| Formula | Symmetry | Functional | Result |
|---|---|---|---|
| MgNi₄O₈ | #166 | HSE06 hybrid DFT | calculated smallest direct band-gap energy E_g,dir 1.88 eV |
| Cd₂ZnTe₃ | #9 | r2SCAN+rVV10 | atomic volume 32.3 Å^3/atom |
| Zr₃ZnO | #63 | r2SCAN meta-GGA | bulk modulus B 143 GPa |
| HfZr | P-6m2 | DFT-LDA | G 42 GPa; Young's modulus (Y) 113 GPa |